DFT results

CsBrO$_{3}$ (cesium bromate) (space group R3m) / r2SCAN meta-GGA / static dielectric constant: 6